WC gives Nb2MoW (Ama2) (remark: doubtful: it includes the strain energy of another functional's geometry) a formation energy referenced to the Pm-3n phases of Nb3W and Mo3W of -20.38 meV atom⁻¹.